Calculated properties

HSE06 run on Ti3HfAl8 [P3m1, #156] finished: average DOS within approximately ±0.4 eV of the Fermi level = 0.281 states/eV per atom
PBEsol run on HfZrH4 [P4/mmm] finished: average DOS within approximately ±0.4 eV of the Fermi level = 0.205 states/eV per atom, frequency of the highest optical mode at Γ in the computed cell = 1354 cm^-1, enthalpy of mixing ΔH_mix from the I4/mmm end members ZrH2 and HfH2 = -1.555 meV per atom
TPSS run on Ti3W3Al2C4 [P3m1, #156] finished: average DOS within approximately ±0.4 eV of the Fermi level = 0.386 states/eV per atom
vdW-DF3-opt1 run on B2 ruthenium aluminide finished: average DOS within approximately ±0.4 eV of the Fermi level = 0.775 states/eV per atom
PBEsol run on Hf6CuAg5 [Cmm2, #35] finished: average DOS within approximately ±0.4 eV of the Fermi level = 0.507 states/eV per atom, VRH shear modulus G = 58.46 GPa, polycrystalline Young's modulus (Hill) = 153.0 GPa, frequency of the highest optical mode at Γ in the computed cell = 173.4 cm^-1, enthalpy of mixing ΔH_mix from the P4/nmm end members HfCu and HfAg = 12.33 meV per atom, ν_VRH = 0.308
WC run on Rh6GaSn [Cmmm] finished: average DOS within approximately ±0.4 eV of the Fermi level = 1.024 states/eV per atom
optB88-vdW run on Co2Pt3Cu [P4/mmm, #123] finished: average DOS within approximately ±0.4 eV of the Fermi level = 1.031 states/eV per atom, DOS spin polarization near EF = -45.27 %, max. atomic spin moment ms = 1.867 μ_B
AM05 run on Ni9In2Sb [P-3m1] finished: average DOS within approximately ±0.4 eV of the Fermi level = 1.100 states/eV per atom, DOS spin polarization near EF = -3.91 %, max. atomic spin moment ms = 0.036 μ_B